Ni3GaTe2 [P63/mmc], sheet, 4 layers; DFT-LDA; workfunction: 4.36 eV